HSE06 gives Ca2YBiO6 (R-3) a computed direct gap Eg^dir of 4.20 eV, a computed SOC-corrected band gap of 3.98 eV and a computed Eg^dir (with SOC) of 4.23 eV.
r2SCAN+U predicts that ZnCdCuF6 (C2/c) has a mean Cu Bader volume of 8.7 Å³, a mean Cd Bader volume of 14.5 Å³, a mean Zn Bader volume of 8.5 Å³ and a mean F Bader volume of 13.6 Å³.
r2SCAN+rVV10 gives RbBaYCl6 (P-31c) a Rb 4p orbital occupancy per atom of 6.0, an occupied Rb 4p band center relative to the valence band maximum of -8.15 eV, a Ba 5p orbital occupancy per atom of 6.0, an occupied Ba 5p band center relative to the valence band maximum of -10.34 eV, an Y 4d orbital occupancy per atom of 1.6 and a Cl 3p orbital occupancy per atom of 5.6.
r2SCAN gives Ga2CuMg (Cmcm) an elastic stiffness C11 of 159 GPa, an elastic stiffness C12 of 34.5 GPa, an elastic stiffness C13 of 64.9 GPa, an elastic stiffness C22 of 160 GPa, an elastic stiffness C23 of 57.5 GPa and an elastic stiffness C33 of 129 GPa.